Computed values

C2H3HgClN (P21/m) by vdW-DF-cx => DOS near EF (about ±0.4 eV) 0.085 states/eV per atom
In2Au4BiSb (Amm2), -1.6% uniaxial strain parallel to [010] by PBEsol => DOS near EF (about ±0.4 eV) 0.371 states/eV per atom, σ (uniaxial, tension positive) -0.564 GPa
TiNb3S4Se4 (P3m1), at 4.5 GPa by rVV10 => DOS near EF (about ±0.4 eV) 0.597 states/eV per atom, spin polarization around the Fermi energy -2.69 %, largest single-site spin moment (m_max) 0.263 μB
Sr6LiMgIn4 (C2/m) by HSE06 => DOS near EF (about ±0.4 eV) 0.607 states/eV per atom
CrTa4VB6 (P2/m) by optB86b-vdW => DOS near EF (about ±0.4 eV) 0.309 states/eV per atom
Fe2PtNi9 (P4/mmm) by PBEsol => DOS near EF (about ±0.4 eV) 1.081 states/eV per atom, spin polarization around the Fermi energy -49.55 %, largest single-site spin moment (m_max) 2.804 μB, spin-orbit-induced magnetic anisotropy energy (positive for an easy axis) -0.129 meV per atom, magnetocrystalline anisotropy constant K (K > 0 for an easy axis) -1.894 MJ/m³, orbital contribution to the magnetic moment of the most magnetic element 0.044 μB
Mn2Ru5RhGa4 (Cm), +3% isotropic strain within the (010) plane by PBEsol (remark: not the ground state) => DOS near EF (about ±0.4 eV) 0.657 states/eV per atom, spin polarization around the Fermi energy 27.37 %, largest single-site spin moment (m_max) 2.853 μB, elastic strain energy 25.52 meV per atom, ⟨σ∥⟩ (tension positive) 10.07 GPa
Ti5Ir7 (P-3m1) by r2SCAN => DOS near EF (about ±0.4 eV) 1.099 states/eV per atom
AlIn2Sb3 (Imm2), +2% uniaxial strain parallel to [100] by HSE06 => DOS near EF (about ±0.4 eV) 0.289 states/eV per atom
MgCd2Sc6Al3 (C2/m), cell parameters taken from MgCd2Sc6In3 by r2SCAN => DOS near EF (about ±0.4 eV) 0.685 states/eV per atom, G_Hill 34.76 GPa, modulus of elasticity (Hill average) 86.23 GPa, polycrystalline Poisson's ratio ν (Hill average) 0.240, longitudinal wave speed cL in a polycrystal 5.215 km s⁻¹, polycrystalline transverse sound velocity 3.048 km s⁻¹
niobium(IV) sulfide (P6_3/mmc) by rVV10 => DOS near EF (about ±0.4 eV) 0.615 states/eV per atom
ordered Mg0.5Cd0.5Te (P-3m1) by PBEsol => DOS near EF (about ±0.4 eV) 0.167 states/eV per atom, G_Hill 14.00 GPa, modulus of elasticity (Hill average) 38.56 GPa, second-order elastic constant C11 71.71 GPa, second-order elastic constant C12 42.50 GPa, second-order elastic constant C13 38.58 GPa
9R-barium ruthenium trioxide, -0.75% uniaxial strain parallel to [1-100] by r2SCAN => DOS near EF (about ±0.4 eV) 0.588 states/eV per atom, elastic strain energy 0.425 meV per atom, σ (uniaxial, tension positive) -1.104 GPa
FeCoMn (Pnma) by HSE06 => DOS near EF (about ±0.4 eV) 0.622 states/eV per atom
Ti2FePd9 (P4/mmm) by optPBE-vdW => DOS near EF (about ±0.4 eV) 0.641 states/eV per atom, spin polarization around the Fermi energy -28.52 %, largest single-site spin moment (m_max) 3.276 μB
Sr2Mg2SiSn (P21/m), on the lattice of Sr2Mg2SiGe by OFR2 => DOS near EF (about ±0.4 eV) 0.164 states/eV per atom